Simulation summary

crystal  system  method  remark  result
Ga dangling bond back-bonded to three N atoms near the interface of SiO2 on the polar faces of GaN  0.7 Å into the GaN from interface 1, the Ga face, (0001), of GaN against SiO2, total charge 0, reaction: among the atoms of Ga• + HCl, a step that breaks O-H and forms Ga-Cl  LC-ωPBE  one path at one site in one model; an end point may not be fully relaxed; the end is hardly a minimum; the products have a lower arrangement; not checked against measurements  energy of the reaction-path end point relative to the neutral dangling bond and HCl at infinite separation 0.76 eV
dissociative electron attachment to gas-phase SiOFBr yielding SiFBr⁻ + O  -  CCSD(T)//ωB97X-D3(BJ)  not checked against measurements  reaction threshold energy from thermochemistry at 0 K 4.49 eV
gaseous TaH2  name: tantalum dihydride  ωB97M-V//ωB97X-D3(BJ)  the doublet is spin-contaminated, so the true gap may differ much; a ground state's spin is unsure  electronic energy of the doublet relative to the quartet 0.12 eV
β-Si3N4(0001) with 6.0 NH2 and 6.0 NH per nm²  Hf atom (in C6H16HfN2; bonded to 2 N, and to 3 N of the surface) of the adsorbed product of the step N-H* + N-Hf(NEtMe)3* → (N)2Hf(NEtMe)2* + HNEtMe (earlier: Hf(NEtMe)4 binds at N-H and loses NEtMe as HNEtMe), coverage 0.67 per nm²  r2SCAN on r2SCAN+rVV10 geometries  the product may have lower forms  ground-state Bader charge of Hf 2.36 e; Bader charge of Hf with the core hole (hole charge included) 2.36 e; screening electrons gained by the adsorbate with the core hole (Bader count, which overstates charge transfer) 0.50
low-cristobalite SiO2(101) carrying 4.9 single (Q³) SiOH groups per 100 Å²  reaction O-AlMe(OiPr)* + NH2 → O-Al(OiPr)(CH2)* + NH3 (hydrogen abstraction by a radical; following O-H* + AlMe2(OiPr) → O-AlMe(OiPr)* + CH4; the grafted Al is bonded to one O and one OH of the surface), 1.63 nm² cell  r2SCAN+rVV10  -  vacuum-referenced highest occupied level of the unreacted slab -6.75 eV; vacuum-referenced LUMO level of the slab prior to the reaction -1.47 eV; change in the supercell dipole moment along the outward surface normal from the pre-reaction surface to the TS 0.01 e Å
Si0.5Ge0.5(100)-(2×1):Cl (one Cl per dimer atom)  etch step (*Ge)(*Si)(*SiCl)GeCl + HCl(g) → (*Ge)(*SiCl)GeCl2 + *SiH (HCl breaking the Ge-Si back bond), at the Ge that starts bonded to Cl at 2.16, Si at 2.41, Si at 2.47 and Ge at 2.44 Å, whose 2.41 Å bond breaks, 1.22 nm² cell  HSE06-D3(BJ)//r2SCAN+rVV10  its k-points omit Γ, so the gap may be too wide; one random arrangement of the alloy  theoretical energy gap Eg of the thin slab with its surface states prior to the reaction 1.89 eV; vacuum-aligned HOMO level of the starting slab -6.56 eV; E_LUMO − E_vac of the slab before reaction -4.67 eV
the bcc Mo(110) / 4 atomic planes of hcp Ti(0001) / fcc Cu(111) junction  listed from the bottom up, matched at 10:9:12 surface cells, strained by up to 1.9%, each crystal's close-packed rows turned from the last one's by 0° then 29°  RPBE  the same calculation in r2SCAN missed its lab check; an idealized interface  work of adhesion (between the lower Mo and the Ti) 4.20 J/m²; Dupré work of adhesion of the Ti/upper Cu interface 2.72 J/m2
amorphous InGaZnO4 generated with a cooling rate of 3 K/ps  O atom (bonded to 1 In, 2 Ga and 1 Zn; 3.80 Å from the defect) at an O vacancy (charge 0; the missing O was bonded to 3 In; nearest metals In at 1.7 Å, In at 2.1 Å, In at 2.4 Å, Ga at 2.9 Å and Ga at 3.5 Å)  r²SCAN  not checked against measurements; a learned potential made the glass; with the core hole its sign may differ  initial-state O 1s core-level binding energy shift relative to the O average in the defect-free film 0.60 eV; change in the atom's initial-state O 1s binding energy on introducing the defect 0.13 eV